DFT results

O1 Zn1, antimony-on-zinc substitution (Sb<sub>Zn</sub>), total magnetic moment 0 μB for q = +3 and 1 μB for q = +2, metastable configuration at q = +3 by DD-r2SCAN (remark: one charge is never the lowest (negative U); from an extrapolated curve; such values missed their lab check) => relaxation energy in charge state +2, from the equilibrium geometry of charge state +3 0.85 eV, Huang–Rhys factor in charge state +2, starting from the geometry of charge state +3 24